Calculations on a neutral Cs vacancy in Cs2Pb2STe2 in C2/m (28-atom cell, from the pure elements) with PET-OMat-S (machine-learned potential) yield an E_f of 2.02 eV.

With DFT-HSE06, we obtain for Zr4MoGe3 in No. 140 a theoretical band gap E_g of 0.00 eV.

With DFT-PBEsol, we obtain for a neutral P antisite on the Ru site in filled skutterudite PrRu4P12 (34 atoms per supercell) a density of electronic states g(E) within roughly 0.4 eV on either side of the Fermi level of 0.408 states/eV per atom, an electron spin polarization in an energy window around E_F of 77.58 %, a total magnetization of the cell of 4.839 μ_B and a maximum site-projected spin moment of 2.050 μ_B.

With SG4, we obtain for the (001) Pt7Ag4 surface in No. 12 (film thickness 20.1 Å) a WF of 5.38 eV.